DFT results

compound	case	theory	zero-point energy correction to the co-adsorption energy of the two reactant molecules [eV]
β-Si3N4(0001) slab capped with 6.0 NH2/nm² and 6.0 NH/nm²	etch step (*N)2(*NH)Ge(NH2) + HF(g) + H2O(g) → (*N)2(*NH)GeF + H2O(g) + NH3(g) (HF replacing NH2, with H2O as the proton's relay; Ge in place of the reacting Si atom), simulation box with 1.50 nm² in-plane area	r2SCAN+rVV10	0.17